Calculated properties

When W2Ru5Cu in Amm2 is calculated with HSE06, the D(E) averaged from about 0.2 eV below to about 0.2 eV above EF is 0.532 states/eV per atom.
When AgPtY2 in Fm-3m, No. 225 is calculated with r2SCAN, the D(E) averaged from about 0.2 eV below to about 0.2 eV above EF is 0.609 states/eV per atom, the average electron speed at the Fermi level is 5.747 10⁵ m/s, the unscreened plasma energy averaged over polarisation directions is 5.258 eV and the ρ × λ (directional average) is 11.32 10⁻¹⁶ Ω m².
We ran PBEsol on AgPd in Pmmn, No. 59 (in the AuAg lattice) and found that its D(E) averaged from about 0.2 eV below to about 0.2 eV above EF is 0.643 states/eV per atom and its average electron speed at the Fermi level is 3.564 10⁵ m/s.
When CuMo7 in P4/mmm, No. 123 is calculated with HISS, the D(E) averaged from about 0.2 eV below to about 0.2 eV above EF is 0.637 states/eV per atom.
When ZnPd2Zr3 in P4mm, No. 99 is calculated with LDA, the D(E) averaged from about 0.2 eV below to about 0.2 eV above EF is 0.835 states/eV per atom.
When V2Nb2CN3 in P4mm (on the lattice of Ti2Nb2CN3) is calculated with HSEsol, the D(E) averaged from about 0.2 eV below to about 0.2 eV above EF is 0.548 states/eV per atom.
When titanium tritelluride (TiTe3) in P2_1/m, No. 11 (at a pressure of 8 GPa) is calculated with LDA, the D(E) averaged from about 0.2 eV below to about 0.2 eV above EF is 0.403 states/eV per atom.
We ran SOGGA11 on LiRh2Zr in P4/mmm, No. 123 (under +3.6% shear between [110] and [001]) and found that its D(E) averaged from about 0.2 eV below to about 0.2 eV above EF is 0.479 states/eV per atom, its average electron speed at the Fermi level is 4.821 10⁵ m/s, its elastic strain energy is 3.725 meV/atom and its shear stress σs is 2.217 GPa.
We ran MS-B86bl on Ir2Si in Fm-3m, No. 225 and found that its D(E) averaged from about 0.2 eV below to about 0.2 eV above EF is 0.818 states/eV per atom and its average electron speed at the Fermi level is 6.713 10⁵ m/s.
We ran v2-sregTM on BaIrCl6 in R-3m and found that its D(E) averaged from about 0.2 eV below to about 0.2 eV above EF is 0.548 states/eV per atom, its spin polarization around the Fermi energy is -74.39 % and its highest spin moment of any atom is 0.559 Bohr magnetons.
When ZnW3 in Pm-3n, No. 223 (in the Nb3Zn lattice) is calculated with r2SCAN, the D(E) averaged from about 0.2 eV below to about 0.2 eV above EF is 0.387 states/eV per atom.
We ran r2SCAN on Ca3Sr2K in P4/mmm, No. 123 and found that its D(E) averaged from about 0.2 eV below to about 0.2 eV above EF is 1.104 states/eV per atom.